Calculations on cubic IrMnMoSi [F4̄3m, no. 216] with r2SCAN yield an avg. Bader vol. (Mo) of 14.1 Å^3, an avg. Bader vol. (Mn) of 9.6 Å^3, an avg. Bader vol. (Ir) of 18.6 Å^3 and an avg. Bader vol. (Si) of 11.3 Å^3. Calculations on monoclinic C₁₀H₄N₄S₂ [P2₁/c, no. 14] with r2SCAN+rVV10 yield an avg. Bader vol. (C) of 9.3 Å^3, an avg. Bader vol. (H) of 6.6 Å^3, an avg. Bader vol. (N) of 16.0 Å^3 and an avg. Bader vol. (S) of 20.4 Å^3. With r2SCAN, we obtain for tetragonal IrNi₂Sc₅ [I4/mcm, no. 140] an avg. Bader vol. (Sc) of 12.3 Å^3, an avg. Bader vol. (Ni) of 23.4 Å^3 and an avg. Bader vol. (Ir) of 39.5 Å^3. With r2SCAN, we obtain for Ca3MgIn [Cmcm] an avg. Bader vol. (Ca) of 19.1 Å^3, an avg. Bader vol. (Mg) of 44.1 Å^3 and an avg. Bader vol. (In) of 57.9 Å^3.